Calculated properties

Task: estimate the RPBE//r²SCAN+rVV10 result for the reaction N-H* + MoO2Cl2 → N-MoO2Cl* + HCl on TiN(111) surface with 1 ML of NH at the lattice positions of the next N layer (supercell area of 0.93 nm²) (remark: r2SCAN+rVV10 missed its lab check on barriers; crowded by its periodic images; the adsorbed molecule is an ion).
Answer: activation barrier (from the adsorbed state) 1.86 eV

Q: What does r²SCAN on r²SCAN+rVV10 geometries give for reacted HBr (split into Br (on Ga) and H (on As)) on clean GaAs(110) (coverage 0.74 × 10¹⁴ cm⁻²) (remark: other products may be lower)?
A: The shift of the vacuum level by the adsorbate (relative to the adsorbate-free surface) is 0.30 eV.